{"formula": "baddeleyite-type hafnium dioxide", "case": "O-site N complexed with Hf-site Ca, charge +3, at a 3-fold site of O, C1 symmetry, local vibrational mode: the 2nd highest of 2", "xc": "r2SCAN", "remark": "its lab check passed, but had no case like this; the structure may be metastable in r2SCAN; may lie within the host's longitudinal optical band", "harmonic frequency ω [1/cm]": 861, "ω_harm (96-site cell, 1 k-point) [1/cm]": 864, "harmonic frequency ω with nitrogen-15 substituted for the defect's nitrogen-14 atom [1/cm]": 844}
{"formula": "a-In–Ga–Zn–O with cation ratio In:Ga:Zn = 1:1:4", "case": "O atom (bonded to 4 Zn; 2.57 Å from the defect) at an O vacancy holding one H (charge -1; as H on metal; the missing O was bonded to 1 Ga and 2 Zn; nearest metals Zn at 1.4 Å, Ga at 1.8 Å, Zn at 2.0 Å, Zn at 3.4 Å and In at 3.6 Å)", "xc": "HSE06 on r²SCAN geometries", "remark": "such values missed their lab check; a learned potential made the glass; it may ionize in a larger cell; metals trap two of the electrons, and in HSE06 such forms are almost never as stable as charge +1", "nuclear quadrupole coupling constant C_Q of ¹⁷O [MHz]": -1.33}
{"formula": "NH2/H-terminated AlN(10-10) (one NH2 on each surface Al, one H on each surface N)", "case": "band of the scissor of NH2 bonded to Al (the lower in wavenumber of 2 such; 2 modes per cell) at the reacting site after the step N-H* + N-Hf(NH2)3* → (N)2Hf(NH2)2* + NH3 (earlier: HfCl4 binds at N-H and loses Cl as HCl, then NH3 replaces the grafted group's Cl with NH2, releasing HCl (three times)), in-plane cell area of 0.9 nm²", "xc": "PBEsol", "remark": "the product may have lower forms", "harmonic freq. (intensity-weighted avg.) [1/cm]": 1429}
{"formula": "a-In–Ga–Zn–O with cation ratio In:Ga:Zn = 2:3:1", "case": "O atom (bonded to 1 In, 2 Ga and 1 Zn; 3.56 Å from the defect) at interstitial H (charge -1; as a hydroxyl; nearest metals Ga at 2.5 Å, In at 2.7 Å, Ga at 2.9 Å, In at 2.9 Å and Ga at 3.1 Å)", "xc": "r2SCAN", "remark": "such values missed their lab check; a learned potential made the glass; metals trap two of the electrons, and in HSE06 such forms are almost never as stable as charge +1", "nuclear quadrupole coupling constant C_Q of ¹⁷O [MHz]": -3.09, "ηQ": 0.30}
{"formula": "Ga dangling bond (backed by three N) after S addition, near the interface of Si3N4 on the polar faces of GaN", "case": "interface 1 (Si3N4 on Ga-polar GaN(0001)), 0.6 Å into the GaN", "xc": "HSE06", "remark": "one site in one model; the passivant also bonds to other atoms", "total spin magnetic moment (q = +3) [μ_B]": 0.00, "minimum bond length at the S atom (S–N bond), charge state +3 [Å]": 1.625, "intrinsic atomic orbital charge, S atom, q = +3 [e]": 0.79}
{"formula": "In_Hf point defect close to the interface of amorphous HfO2 on amorphous InGa3Zn2O8", "case": "at a depth of 1.4 Å in amorphous HfO2 from interface 2, 6-fold coordinated by O", "xc": "TASK", "remark": "one site in one model; the glass itself may hold the carrier; involves a charge at which the stack's own anions bond to each other; not converged with the cell's size; the same calculation in HSE06 missed its lab check", "E(+1/-1) − EV, with EV of amorphous InGa3Zn2O8 [eV]": 0.07}
{"formula": "dication [Cr(C6H5O2)(H2O)4]²⁺ in water", "case": "octahedral, quartet, ligand bound by 1 phenolic O and 1 phenolic OH, protonated at coordinated phenolic O; ligand, in any protonation state: catecholate", "xc": "ωB97M-V/SMD//B3LYP-D4 with no outer waters", "WBO(Cr–O, ligand phenolic)": 0.62, "Wiberg bond order from Cr to the ligand's phenolic OH": 0.32, "Cr–Ow Wiberg bond index (min)": 0.28, "max. WBI(Cr–OH2)": 0.35}
{"formula": "C diffusion along the Σ5 (310)[001] symmetric tilt grain boundary in fcc Au", "xc": "RPBE", "remark": "the same calculation in r2SCAN missed its lab check", "segregation energy relative to the most stable site in bulk Au (negative = favourable) [eV]": -0.77}
{"formula": "dissociation of adsorbed CH3CH2I into adsorbed CH3CHI and H on CH2CHCH2-precovered Rh(111) (3.0 CH2CHCH2 per nm²)", "case": "in-plane cell area 1.01 nm²", "xc": "harmonic transition-state theory on RPBE//rev-vdW-DF2", "remark": "the barrier may be too high, as the path starts above the reactants' lowest state; the reactant is unbound in this method, so this means little", "log10(k1/s⁻¹), forward step, T = 200 °C": -2.1, "log10(k1/s⁻¹), forward step, T = 300 °C": 0.4, "log10(k1/s⁻¹), forward step, T = 400 °C": 2.1}
{"formula": "zinc-blende GaAs", "sg": "F-43m", "case": "Mg on Ga's site next to a vacancy of As, charge -2, atom: As with 3 Ga at 2.42 to 2.43 Å and 1 Mg at 2.61 Å, 2.6 Å from the defect", "xc": "PBEsol ΔSCF on r²SCAN geometries", "remark": "such values missed their lab check; one k-point can split like atoms by about 0.3 eV", "As 3d XPS chemical shift relative to the defect-free host [eV]": -0.83}
{"formula": "surface-fluorinated bixbyite Y2O3(111) (F coverage: 3.1 atoms/nm²)", "case": "reaction Y* + 3 F* + 2 Ga(NMe2)3(g) → Y vacancy + YF(NMe2)2(g) + 2 GaF(NMe2)2(g) at a top Y atom (originally bonded to 3 O and 3 F), surface area of 1.94 nm² per cell", "xc": "rev-vdW-DF2//r²SCAN+rVV10", "remark": "r2SCAN+rVV10 missed its lab check on which materials etch", "overall reaction energy per removed atom [eV]": 9.23}
{"formula": "hexagonal gallium mononitride", "case": "interstitial Li atom complexed with Ga-site Ca, charge +1, spin 1/2, about Cs symmetry, nucleus: Li with 3 N at 1.95 to 2.01 Å, 5 Ga at 2.34 to 2.47 Å and 1 Ca at 2.47 Å, part of the defect, 4.57 Å from the atom with the most spin", "xc": "r²SCAN on HSE06 geometries", "isotropic HFCC of ⁷Li [MHz]": -0.47, "axial component b of the ⁷Li hyperfine tensor (A∥ = A_iso + 2b) [MHz]": 0.31, "⁷Li quadrupolar coupling constant CQ [MHz]": -0.17, "net spin within the atom's Voronoi cell [electrons]": -0.001}
{"formula": "aqueous-phase ligand exchange [Ce(C6H4O2)(H2O)7]⁺ + C6H4O2²⁻ → [Ce(C6H4O2)2(H2O)4]⁻ + 3 H2O", "case": "ligand, in any protonation state: catecholate", "xc": "ωB97M-V/C-PCM//B3LYP-D4 with no outer waters", "remark": "the same calculation in ωB97M-V/SMD missed its lab check", "log10 K_assoc at T = 25 °C": 26.1}
{"formula": "Hf0.5Zr0.5O2, tetragonal, S.G. P42/nmc", "case": "Hf16Zr16O64 SQS supercell, one configuration, matched to the polar phase's (011) plane at +1% biaxial strain, own lowest-energy orientation", "xc": "HSE06 on r²SCAN+rVV10 geometries", "remark": "not checked against measurements", "highest occupied energy level vs. that of the ferroelectric Pca2_1 film, aligned on the anions [eV]": -0.09, "ΔE_CBM vs polar Pca21 film (anion alignment) [eV]": 0.21}
{"formula": "Mo(PhEt)2 adsorbed on Mo(321) precovered with 0.6 PhEt per nm²", "case": "1.67 nm² cell, PhEt: ethylbenzene", "xc": "rev-vdW-DF2", "remark": "this method missed its lab check on clean surfaces; an adsorbate's ring lies on the surface, and has nearly left its metal", "adsorption energy E_ads (negative = bound) [eV]": -5.55, "ΔE_ads relative to the clean surface (positive = weaker adsorption) [eV]": 0.20}
{"formula": "cubic indium monophosphide", "sg": "#216", "case": "P antisite on the In site complexed with a P antisite on the In site, charge -2, atom: In with 4 P at 2.51 to 2.60 Å, 4.1 Å from the defect", "xc": "r²SCAN ΔSCF", "remark": "such values missed their lab check, which had only other elements; one k-point can split like atoms by about 0.3 eV", "In 3d XPS chemical shift relative to the defect-free host [eV]": -0.62, "In 3d BE shift due to initial-state effects, relative to the perfect lattice [eV]": -0.58, "final-state term of the In 3d CLS (referenced to the defect-free bulk) [eV]": -0.04}
{"formula": "O vacancy with added 2 H near the interface of amorphous Al2O3 on SnO(001)", "case": "2.7 Å deep in SnO, measured from interface 1", "xc": "TASK", "remark": "one site in one model; one charge is only metastable; the passivant doesn't stay bonded at the defect; includes a wider rearrangement of the stack; the same calculation in HSE06 missed its lab check", "defect transition level (+4/+3) above EV of SnO [eV]": -0.85, "defect transition level (+2/+1) above EV of SnO [eV]": 0.82, "defect transition level (+1/0) above EV of SnO [eV]": 0.61}
{"formula": "bare (111)-oriented palladium surface", "case": "ordered monolayer of the phosphonic acid C6H7O3P (R-PO(OH)2 → RPO3H* + ½ H2, R = phenyl), molecular coverage 4.36 nm⁻², 2 per periodic cell", "xc": "rev-vdW-DF2", "remark": "this kind of calculation missed its lab check; r2SCAN+rVV10's magnetism here may be an artefact; such tilts were far too large; without spin, though the layer may be magnetic", "mean θ_tilt (tail axis to surface normal) [°]": 10}
{"formula": "H/Ge(001)-(2×1)", "case": "reaction GeH3SiH3(g) + H* → GeH3* + SiH4(g) (exchange with a surface group; the two bonds swap partners) at a surface Sn atom next to Ge, A = 2.56 nm² per surface cell", "xc": "transition-state theory on RPBE//r²SCAN+rVV10", "remark": "not checked against measurements", "log10 of the reaction rate per free site in s⁻¹ from the gas at 1 Torr and 300 °C": -13.4, "log10 of the reaction rate per free site in s⁻¹ from the gas at 1 Torr and 400 °C": -11.1, "log10 of the reaction rate per free site in s⁻¹ from the gas at 1 Torr and 500 °C": -9.4}
{"formula": "clean a-Al2O3", "case": "ligand transfer O* + NbCl5 → O-NbCl4* + Cl*, which hands Cl to a top Al atom (originally bonded to 3 O), surface area of 1.11 nm² per cell", "xc": "RPBE//r²SCAN+rVV10", "remark": "not checked against measurements; a halogen has also taken the site of a surface O; one patch of a glass that a learned potential made", "minimum ΔE_rxn over the sites sampled (separated reactants → product) [eV]": -1.39}
{"formula": "reaction Al(CH3CH(CH2)CH3)2I* → Al(CH3CH(CH2)CH3)I* + CH3CH(CH2)CH3* on Al/Cu-terminated η2-CuAl(001) (axes b < c < a)", "xc": "optB88-vdW//rev-vdW-DF2", "remark": "the same calculation in rev-vdW-DF2 missed its lab check; no saddle was found on the path", "activation energy along the proposed path, from the adsorbed reactant [eV]": 0.05, "apparent activation energy along the proposed path, relative to the reactant in the gas phase [eV]": -2.04}
{"formula": "elemental silicon", "sg": "#227", "case": "decohesion at a (111) layer of interstitial iron atoms, Γ_Fe = 1.95 nm⁻² (1 per 4 primitive 2D cells), cell charge q = 0, cleaved between atomic planes spaced by 2.36 Å", "xc": "r2SCAN", "decohesion energy without relaxation at a separation of 2.2 Å beyond the equilibrium interplanar spacing [J/m2]": 2.706, "energy per unit area to pull the two halves far apart without relaxation [J/m2]": 2.896}
{"formula": "β-Ga2O3", "sg": "C2/m", "case": "Be on Ga's site next to interstitial Li, charge +1, spin 1/2, on the Ga site with 4 O at a mean 1.84 Å, about Cs symmetry, nucleus: O with 1 Be at 1.56 Å and 2 Ga at 1.83 to 1.94 Å, 2.93 Å from the atom with the most spin, mean of 2 alike", "xc": "HSE06", "smallest-magnitude principal value of the ¹⁷O hyperfine tensor [MHz]": 1.07, "oxygen-17 hyperfine interaction tensor eigenvalue with the middle absolute value [MHz]": 1.16, "principal component of A(¹⁷O) with the largest absolute value [MHz]": -12.4, "core-polarisation term of the isotropic ¹⁷O HFCC [MHz]": 3.56}
{"formula": "product-side complex on the gas-phase ligand-exchange pathway from MoF5 + BCl3 to MoClF4 + BCl2F", "case": "total electron spin 1/2", "xc": "ωB97X-D3(BJ)", "S − S(separated reactants) at 298 K and 1 bar [J/(mol K)]": -157.4, "q_Hirshfeld (first reactant fragment) [e]": 0.03, "net spin population on the first reactant fragment": 0.92}
{"formula": "an O vacancy in amorphous In-Nb oxide (In:Nb = 5:1)", "case": "mean over sites", "xc": "HSE06", "remark": "a learned potential made the glass; not checked against measurements", "lowest single-hop migration barrier of the vacancy in charge state +2 [eV]": 0.55}
{"formula": "gas-phase dissociative ionization e⁻ + Ti(NMe2)2(OH)2 → Ti(NMe2)(OH)2 + NMe2⁺ (rearranged) + 2 e⁻", "xc": "r²SCAN-D4//ωB97X-D3(BJ)", "remark": "not checked against measurements", "minimum energy thermochemically required for the reaction at 0 K [eV]": 9.08}
{"formula": "amorphous ternary oxide containing indium and zinc in a mole ratio of 1 to 2", "case": "In atom (with a share of the trapped electrons; neighbours O at 2.14, 2.16, 2.27 and 2.35 Å; nearest metal Zn at 2.67 Å; 1.74 Å from the defect) at an O vacancy (charge 0; the missing O was bonded to 2 In and 1 Zn; nearest metals Zn at 1.6 Å, In at 1.7 Å, In at 1.8 Å, In at 3.3 Å and Zn at 3.6 Å)", "xc": "HSE06 on r²SCAN geometries", "remark": "such values missed their lab check, which had only other elements; a learned potential made the glass", "¹¹⁵In C_Q [MHz]": -201, "ηQ": 0.27}
{"formula": "BiSbTe3", "sg": "#10", "case": "Sb-site Ta, ordered alloy", "xc": "r²SCAN+rVV10 with HSE06 band edges", "remark": "an unsure finite-size correction; spin-orbit coupling matters here, and is left out; less sure for a partly filled d or f shell; a charge may not be stable; this method missed its lab check", "transition level ε(2+/+) measured from the VBM [eV]": 0.43, "transition level ε(2+/+) measured down from the CBM [eV]": 0.18, "transition level ε(+/0) measured from the VBM [eV]": 0.55, "transition level ε(+/0) measured down from the CBM [eV]": 0.06}
{"formula": "atomic I adsorbed on Si-terminated tetragonal MoSi2(112) precovered with 4.0 PF3 per nm²", "case": "in-plane cell area 1.24 nm²", "xc": "rev-vdW-DF2", "remark": "the layer rearranges into a lower form than its reference; an adsorbed state may be short-lived; the layer has a lower arrangement that the search missed; the search may have missed a lower arrangement of the layer", "shortest I-Si distance (adsorbate I, surface Si) [Å]": 2.55}
{"formula": "SiCl2(a) → SiCl(a) + Cl(a) on Si-terminated Mo3Si(110) predosed to a coverage of 11.8 O atoms/nm²", "case": "in-plane cell area 1.35 nm²", "xc": "harmonic transition-state theory on rev-vdW-DF2", "remark": "this method missed its lab check on clean surfaces' barriers; the surface itself rearranges; the layer rearranges into a higher form than its reference, and a lower one may exist; the layer has a lower arrangement that the search missed; the saddle has no imaginary mode on a rigid slab", "log10(k1/s⁻¹), forward step, T = 200 °C": 7.3, "log10(k1/s⁻¹), forward step, T = 300 °C": 8.1, "log10(k1/s⁻¹), forward step, T = 400 °C": 8.7}
{"formula": "α-cristobalite SiO2(101) slab bearing 4.9 single silanols (≡Si-OH) per square nanometer of surface", "case": "band of the rock of CH2 bonded to two C (mixed with the skeletal bend at Ir bonded to four C and two O; Ir-C stretch of CH bonded to two C and Ir; the 5th highest in wavenumber of 5 such; one mode per cell) at the reacting site after the step O-H* + Ir(EtCp)(cod) → O-Ir(cod)* + EtCpH (cod = 1,5-cyclooctadiene), in-plane cell area of 1.6 nm²", "xc": "PBEsol", "remark": "such values missed their lab check in r2SCAN+rVV10; another conformer than in r2SCAN+rVV10; the product may have lower forms; less sure, as it couples to atoms that were held", "harmonic frequency ω [1/cm]": 407}
{"formula": "bare β-Si3N4(0001)", "case": "F atom (in F3Si; bonded to Si, and to Si of the surface) of reacted SiF4 (split into F3Si (on N and Si) and F (on Si)), coverage 0.67 per nm²", "xc": "r²SCAN on r²SCAN+rVV10 geometries", "remark": "the surface is metastable, as it has a lower form; other products may be lower", "initial-state Bader charge of F (no core hole) [e]": -0.89, "Bader charge of F with the core hole (hole charge included) [e]": -0.10, "adsorbate's uptake of Bader electrons in response to core ionisation (overstates the charge transfer)": 0.20}